Simulation summary

PBEsol on r²SCAN geometries run on niobium nitride in P-6m2, beryllium incorporated on the niobium sublattice, rich limits from the elemental reference phases or the onset of spontaneous vacancy formation, neglecting secondary compound phases (remark: not checked against measurements) finished: solution energy (Nb-rich, Be from bulk Be) = 3.42 eV, solution energy (N-rich, Be from bulk Be) = 0.76 eV
RPBE on r²SCAN geometries run on palladium silicide in P-62m, tin incorporated on the palladium sublattice, lowest-energy inequivalent site, rich limits bounded by the elemental phases or spontaneous vacancy formation, competing compounds not considered (remark: not checked against measurements) finished: solution energy (Pd-rich, Sn from bulk Sn) = 1.26 eV, solution energy (Si-rich, Sn from bulk Sn) = 0.27 eV
r²SCAN run on Ti2AlN in P63/mmc, Os on Ti's site (remark: not checked against measurements) finished: solution energy (against bulk Os and bulk Ti) = 2.75 eV
r²SCAN run on Ni atom inserted into amorphous HfSiO4, total cell charge 0, mean over cells of the lowest-energy site (remark: not checked against measurements; a learned potential made the glass) finished: solution energy (against bulk Ni) = 1.82 eV, solution energy (against a free Ni atom) = -2.77 eV
r²SCAN run on rhodium silicide in Pnma, scandium incorporated on the silicon sublattice, rich limits from the elemental reference phases or the onset of spontaneous vacancy formation, neglecting secondary compound phases (remark: not checked against measurements) finished: solution energy (Rh-rich, Sc from bulk Sc) = -0.84 eV, solution energy (Si-rich, Sc from bulk Sc) = 0.86 eV
r²SCAN run on a-C:H (36% H) containing one added Co atom, total cell charge 0, mean over cells of the lowest-energy site (remark: not checked against measurements; the glass is a bond-switching model; charge or spin leaves the guest in some cells; the glass settled further in some cells) finished: solution energy (against bulk Co) = 1.51 eV, solution energy (against a free Co atom) = -3.11 eV
optB86b-vdW on r²SCAN geometries run on niobium carbide in Fm-3m, silicon incorporated on the niobium sublattice (remark: not checked against measurements) finished: solution energy (against bulk Si and bulk Nb) = 3.33 eV
RPBE on r²SCAN geometries run on titanium monosilicide in Pnma, scandium incorporated on the titanium sublattice, rich limits from the elemental reference phases or the onset of spontaneous vacancy formation, neglecting secondary compound phases (remark: not checked against measurements) finished: solution energy (Ti-rich, Sc from bulk Sc) = 0.19 eV, solution energy (Si-rich, Sc from bulk Sc) = -1.29 eV
PBEsol on r²SCAN geometries run on ditungsten carbide in P-31m, tantalum incorporated on the tungsten sublattice, rich limits from the elemental reference phases or the onset of spontaneous vacancy formation, neglecting secondary compound phases (remark: not checked against measurements) finished: solution energy (W-rich, Ta from bulk Ta) = -1.05 eV, solution energy (C-rich, Ta from bulk Ta) = -1.15 eV
PBEsol on r²SCAN geometries run on WN in Pm-3m, Bi on N's site (remark: not checked against measurements) finished: solution energy (against bulk Bi and N2) = 9.33 eV
PBEsol on r²SCAN geometries run on niobium trialuminide in I4/mmm, zinc incorporated on the niobium sublattice, rich limits from the elemental reference phases or the onset of spontaneous vacancy formation, neglecting secondary compound phases (remark: not checked against measurements) finished: solution energy (Nb-rich, Zn from bulk Zn) = 2.88 eV, solution energy (Al-rich, Zn from bulk Zn) = 1.18 eV
optB86b-vdW on r²SCAN geometries run on ditantalum nitride in P-31m, lanthanum incorporated on the tantalum sublattice, rich limits from the elemental reference phases or the onset of spontaneous vacancy formation, neglecting secondary compound phases (remark: not checked against measurements) finished: solution energy (Ta-rich, La from bulk La) = 2.87 eV, solution energy (N-rich, La from bulk La) = 1.32 eV
RPBE on r²SCAN geometries run on dimolybdenum carbide in Pbcn, hafnium incorporated on the molybdenum sublattice (remark: not checked against measurements) finished: solution energy (against bulk Hf and bulk Mo) = -0.91 eV
PBEsol on r²SCAN geometries run on tantalum carbide in Fm-3m, interstitial sodium atom (remark: not checked against measurements) finished: solution energy (against bulk Na) = 11.31 eV
r²SCAN+rVV10 on r²SCAN geometries run on added iridium atom in amorphous SiO2 of low density, total cell charge 0, mean over cells of the lowest-energy site (remark: not checked against measurements; the glass is a bond-switching model) finished: solution energy (against bulk Ir) = 4.70 eV, solution energy (against a free Ir atom) = -2.88 eV
r²SCAN+rVV10 on r²SCAN geometries run on an extra Zn atom in amorphous GeO2, charge +1, Fermi level at mid-gap, mean over cells' lowest sites (remark: not checked against measurements; a learned potential made the glass; charge or spin leaves the guest in some cells) finished: solution energy (against bulk Zn) = -0.06 eV, solution energy (against a free Zn atom) = -1.75 eV